amorphous ternary oxide containing indium and zinc in a mole ratio of 1 to 5, O atom (bonded to 3 In and 1 Zn at 2.10 to 2.35 Å), undefected host, quenched structure no. 1
functional: LAK on r2SCAN geometries
remark: such values missed their lab check; a learned potential made the glass
¹⁷O quadrupolar coupling constant C_Q: 2.43 MHz

amorphous In-Ga-Zn oxide (In:Ga:Zn = 1:3:2), O atom (bonded to 1 In, 2 Ga and 1 Zn; 2.80 Å from the defect) at interstitial H (charge +1; as a hydroxyl; nearest metals Zn at 2.4 Å, Zn at 2.5 Å, Ga at 2.6 Å, Zn at 2.7 Å and In at 2.7 Å)
functional: LAK on r2SCAN geometries
remark: such values missed their lab check; a learned potential made the glass
¹⁷O quadrupolar coupling constant C_Q: 2.40 MHz

amorphous InGaZnO4 of low density (4.75 g/cm³), O atom (bonded to 2 In and 1 Ga; 2.76 Å from the defect) at an O vacancy holding one H (charge -1; as H on metal; the missing O was bonded to 2 In and 1 Ga; nearest metals Ga at 1.7 Å, In at 1.9 Å, Ga at 3.3 Å, Zn at 3.6 Å and In at 3.7 Å)
functional: HSE06 on r2SCAN geometries
remark: such values missed their lab check; a learned potential made the glass; it may ionize in a larger cell; metals trap two of the electrons, and in HSE06 such forms are almost never as stable as charge +1
¹⁷O quadrupolar coupling constant C_Q: 5.63 MHz

amorphous In-Ga-Zn oxide (In:Ga:Zn = 3:2:1), O atom (of a hydroxyl; neighbours Ga at 2.15 Å (which has 6 O), In at 2.26 Å (5 O), In at 2.40 Å (5 O); H at 0.998 Å; 1.0 Å from the defect) at interstitial H (charge -1; as a hydroxyl; nearest metals Ga at 2.4 Å, Zn at 2.6 Å, In at 2.7 Å, Ga at 2.8 Å and In at 2.9 Å)
functional: HSE06 on r2SCAN geometries
remark: such values missed their lab check; a learned potential made the glass; it may ionize in a larger cell; metals trap two of the electrons, and in HSE06 such forms are almost never as stable as charge +1
¹⁷O quadrupolar coupling constant C_Q: -4.39 MHz
electric field gradient asymmetry parameter: 0.67